Computed values

DFT (r2SCAN) gives the dilute limit of O doping in C2 Nb1 Zr1 (space group No. 166) a heat of solution of oxygen on the carbon sublattice of -3.88 eV, an enthalpy of solution of O substituting for C at the solubility limit of 0.77 eV and a relaxation volume of O on the C site of 0.6 Å³.